AuBeAs (P6_3mc)
functional: LDA
calculated band gap: 0.0 eV